Simulation summary

Q: What does PET-OMat-S (machine-learned potential) give for intermetallic Co₇PdMn₄Ga₄ in Immm (near pair)?
A: The defect pairing energy (negative when pairing is favourable) is -0.152 eV.

Q: What does MS-B86bl give for intermetallic Nb₂PtRh₅ in Fmm2 (near pair) (remark: doubtful: it includes the strain energy of another functional's geometry)?
A: The defect pairing energy (negative when pairing is favourable) is 0.141 eV.

Q: What does PET-MAD-S 1.6 (machine-learned potential) give for Ta5CdSe12 in Cm (middle pair) (remark: doubtful: it includes the strain energy of another functional's geometry)?
A: The defect pairing energy (negative when pairing is favourable) is -0.216 eV.

Q: What does r²SCAN give for Mg4Ag4Zn7Ga in C2/m (close pair) (remark: doubtful)?
A: The defect pairing energy (negative when pairing is favourable) is 0.026 eV.

Task: estimate the r²SCAN result for Mg₃Zn₁₈S₉P₂Te₁₀ in P1 (dopant pair: middle) (remark: doubtful: the k-mesh, or the interpolation on it, may be too coarse).
Answer: defect pairing energy (negative when pairing is favourable) 0.042 eV

Task: estimate the r²SCAN+rVV10 result for ZrSc7Pt4Zn2 in C2/m (close pair) (remark: doubtful: it includes the strain energy of another functional's geometry).
Answer: defect pairing energy (negative when pairing is favourable) 0.019 eV

Q: What does r²SCAN give for Zr15C10N2O3 in P-1 (far pair) (remark: doubtful)?
A: The defect pairing energy (negative when pairing is favourable) is -0.049 eV.

Q: What does PBEsol+D3 give for In₂Al₉GeAs₂Sb₁₀ in Pm (near pair) (remark: doubtful: it includes the strain energy of another functional's geometry)?
A: The defect pairing energy (negative when pairing is favourable) is -0.033 eV.